First-principles data

GGA-PBEsol run on CuInTe2 in I-42d, Si substituting for Cu, 1 in 8 finished: substitution energy = 2.44 eV
MS1 run on AuBi2In6 in P2/m, No. 10 finished: calculated band gap = 0.00 eV
r²SCAN+SOC run on LaYAsSb in R3m, (11-20) surface, 6.5 Å film finished: electron affinity = 3.57 eV
GGA-PBEsol run on (110) GeMo2Si3 surface in P4mm, No. 99, 4.6 Å thick film finished: surface energy = 2.22 J/m²
LDA run on Y3Si2 in P4/mbm, La substituting for Y (4-fold site), 1 in 18 finished: density of states within about 0.4 eV of the Fermi level = 0.855 states/eV per atom
r²SCAN run on Hg3MgS4 in P-43m, No. 215, Cl(S), 1/32 substitution finished: lattice constant a = 5.880 Å, mean distance from the doped site to its 4 nearest neighbours = 2.881 Å, change in volume per atom = 1.106 %
SG4 run on CdGeYb in P31m, No. 157 finished: density of states within about 0.4 eV of the Fermi level = 0.167 states/eV per atom
MS1 run on NiCu3Al in R3m finished: net moment = 0.08 μB per atom
SG4 run on chalcopyrite copper indium selenide in I-42d, No. 122, Sb(Se), 1/16 substitution (remark: doubtful: it includes the strain energy of another functional's geometry) finished: substitution energy = 1.38 eV
MN15-L run on fcc aluminium finished: density of states within about 0.4 eV of the Fermi level = 0.345 states/eV per atom
r²SCAN run on ilmenite-type ZnTiO3 in R-3, (10-11) surface, 12.5 Å film finished: surface energy = 1.26 J/m²
r²SCAN run on MnPdTe4 in C2/m (remark: doubtful) finished: energy of formation = -0.35 eV per atom